LAK on r2SCAN geometries gives an O atom (bonded to 1 In, 1 Ga and 2 Zn; to 1 In, 1 Ga and 1 Zn without the defect; 3.09 Å from the defect) at interstitial H (charge -1; as H on metal; nearest metals Ga at 1.6 Å, Ga at 2.0 Å, In at 2.6 Å, Zn at 3.5 Å and Zn at 3.5 Å) in melt-quenched amorphous InGaZnO4 (quench rate 270 K/ps) (remark: such values missed their lab check; a learned potential made the glass; usually not the lowest form at this charge) a C_Q(¹⁷O) of 2.05 MHz.